DFT results

1. low-density amorphous InGaZnO4 (5.53 g/cm³), O atom (neighbours Zn at 1.95 Å (which has 4 O), Zn at 2.11 Å (4 O), In at 2.11 Å (6 O), In at 2.13 Å (5 O); 2.34 Å from the defect) at interstitial H (charge -1; as H on metal; nearest metals Zn at 1.6 Å, Zn at 1.7 Å, Zn at 2.9 Å, Zn at 3.1 Å and In at 3.3 Å): r2SCAN ΔSCF (remark: not checked against measurements; a learned potential made the glass; usually not the lowest form at this charge; without the cell's charged background, about 0.2 eV higher per unit of positive charge) E_B(O 1s) − ⟨E_B(O 1s, defect-free film)⟩ -0.29 eV
2. α-cristobalite SiO2(101) slab terminated by 2.4 Me3SiO and 2.4 OH groups per nm² of surface, O atom (in C5H8O2; bonded to C, and to Si of the surface; accepting an H bond from O) of reacted acetylacetone (enol) (turned into C6H11O2 (with CH3 from the slab, on Si)), coverage 0.61 × 10¹⁴ cm⁻²: HSE06 ΔSCF on r2SCAN+rVV10 geometries (remark: not checked against measurements; one of several forms of this termination; other products may be lower) ΔBE(O 1s) relative to gas-phase acacH (O bonded to C) -0.61 eV
3. amorphous In-Ga-Zn oxide (In:Ga:Zn = 1:3:6), O atom (neighbours Zn at 1.93 Å (which has 4 O), Zn at 1.95 Å (4 O), Zn at 2.01 Å (5 O), In at 2.45 Å (4 O); 3.71 Å from the defect) at an O vacancy holding one H (charge -1; as H on metal; the missing O was bonded to 1 In, 1 Ga and 2 Zn; nearest metals Ga at 1.9 Å, Zn at 2.0 Å, Zn at 2.3 Å, In at 2.9 Å and Zn at 3.5 Å): LAK ΔSCF on r2SCAN geometries (remark: not checked against measurements; a learned potential made the glass; it may ionize in a larger cell; metals trap two of the electrons, and in HSE06 such forms are almost never as stable as charge +1; without the cell's charged background, about 0.2 eV higher per unit of positive charge) E_B(O 1s) − ⟨E_B(O 1s, defect-free film)⟩ -1.10 eV
4. non-crystalline In2O3, O atom (of a hydroxyl; neighbours In at 2.20 Å (which has 6 O), In at 2.21 Å (5 O), In at 2.36 Å (5 O); H at 0.989 Å; 0.99 Å from the defect) at interstitial H (charge -1; as a hydroxyl; nearest metals In at 2.2 Å, In at 2.4 Å, In at 2.5 Å, In at 3.0 Å and In at 3.4 Å): LAK ΔSCF on r2SCAN geometries (remark: a learned potential made the glass; it may ionize in a larger cell; metals trap two of the electrons, and in HSE06 such forms are almost never as stable as charge +1; without the cell's charged background, about 0.2 eV higher per unit of positive charge) E_B(O 1s) − ⟨E_B(O 1s, defect-free film)⟩ 1.36 eV
5. cubic GaAs, complex formed by oxygen replacing arsenic and a gallium-site vacancy, charge -2, atom: O with 3 Ga at 2.00 Å, part of the defect: PBEsol ΔSCF on r2SCAN geometries (remark: such values missed their lab check; one k-point can split like atoms by about 0.3 eV; less sure, as charge may have moved towards the hole) O 1s XPS chemical shift vs. O on the As site (q = +1) -0.60 eV
6. SiO2 on Si(001) (model 2), O atom (bonded to 2 Si at 1.61 to 1.62 Å with an angle of 159°; 3.5 Å from the defect's centre; 0.2 Å into the Si from the interface) at a Si dangling bond (backed by three O) (charge 0; spin moment 1 μB; 2.6 Å into the amorphous SiO2 from the interface) in a stack: r2SCAN ΔSCF on HSE06 geometries (remark: atoms' shifts narrowly missed their lab check; one small model of the interface; the mean of any spin-split line) O 1s core-level shift relative to the same atom in the defect-free structure 0.01 eV
7. amorphous In-Zn oxide (In:Zn = 5:1), O atom (neighbours In at 2.09 Å (which has 5 O), In at 2.11 Å (5 O), In at 2.35 Å (6 O), In at 2.39 Å (6 O)), defect-free, quenched sample 2: r2SCAN ΔSCF (remark: not checked against measurements; a learned potential made the glass) E_B(O 1s) − ⟨E_B(O 1s, defect-free film)⟩ 0.53 eV
8. TiN(001)/m-HfO2(010)/TiN(001) (+3.7 O/nm²), O atom (bonded to 1 Nb at 1.80 Å and 1 Ti at 1.97 Å with an angle of 122°; bonded to the added Nb; 1.9 Å into the monoclinic HfO2(010) from the electrode's outer plane) at Nb on Hf's site (2.9 Å into the monoclinic HfO2(010) from the electrode's outer plane) in a stack: r2SCAN ΔSCF (remark: atoms' shifts narrowly missed their lab check; one small model of the interface; the shift's zero is unsure by a few tenths of an eV) binding-energy shift of the O 1s photoelectron line from its mean position in defect-free m-HfO2(010) at 3–5.5 Å from the metal -0.43 eV
9. SiO2/4H-SiC(11-20), O atom (bonded to 2 Si at 1.59 Å with an angle of 174°; 3.2 Å from the defect's centre; 2.2 Å into the amorphous SiO2 from the interface) at a Si dangling bond (backed by three C) with added F (charge 0; 0.2 Å into the 4H-SiC from the interface) in a stack: PBEsol ΔSCF on HSE06 geometries (remark: atoms' shifts narrowly missed their lab check; one small model of the interface) O 1s core-level shift relative to the same atom in the defect-free structure -0.13 eV, initial-state part of the defect-induced O 1s BE shift (same atom, with vs. without the defect) -0.23 eV, O 1s ΔBE, final-state part (with defect minus without, same atom) 0.10 eV
10. amorphous In-Ga oxide (In:Ga = 3:1), O atom (neighbours In at 2.15 Å (which has 5 O), In at 2.16 Å (5 O), In at 2.30 Å (6 O), In at 2.33 Å (6 O); 1.95 Å from the defect) at an O vacancy (charge +2; the missing O was bonded to 4 In; nearest metals In at 2.0 Å, In at 2.2 Å, In at 2.3 Å, In at 3.0 Å and Ga at 3.2 Å): HSE06 ΔSCF on r2SCAN geometries (remark: not checked against measurements; a learned potential made the glass; without the cell's charged background, about 0.2 eV higher per unit of positive charge) E_B(O 1s) − ⟨E_B(O 1s, defect-free film)⟩ 0.34 eV
11. amorphous 3:1:1 indium-gallium-zinc oxide, random atom, no defects introduced: r2SCAN ΔSCF (remark: not checked against measurements; a learned potential made the glass) O 1s BE shift vs. the defect-free film's O mean (average of 32 sites) 0.01 eV, XPS binding-energy shift of O 1s from the oxygen average in the defect-free film (lowest value among 32 sites) -0.74 eV, O 1s core-level binding energy shift relative to the O average in the defect-free film (maximum over 32 sites) 0.94 eV, 1-sigma scatter of the oxygen 1s core-electron binding energy shift (ΔCEBE) across 32 sites 0.40 eV, ΔBE(O 1s) vs. the defect-free film's O mean, avg. of the 8 sites bonded to 2 In + 1 Ga -0.04 eV, O 1s ⟨ΔE_b⟩ over the 3 sites with bonds to 2 In, 1 Ga and 1 Zn (zero at the mean O binding energy of the film without defects) 0.28 eV
12. amorphous ZrO2 film with TiN(001) top and bottom electrodes, O atom (bonded to 2 Zr at 1.99 to 2.16 Å and 1 Ti at 2.03 Å; 2.0 Å into the amorphous ZrO2 from the electrode's outer plane) in a stack: LAK ΔSCF on r2SCAN geometries (remark: atoms' shifts narrowly missed their lab check; one small model of the interface; the stack has a lower, rebuilt form; the shift's zero is unsure by a few tenths of an eV) O 1s BE shift (reference: mean peak position in amorphous ZrO2, 3–5.5 Å from the metal) -0.36 eV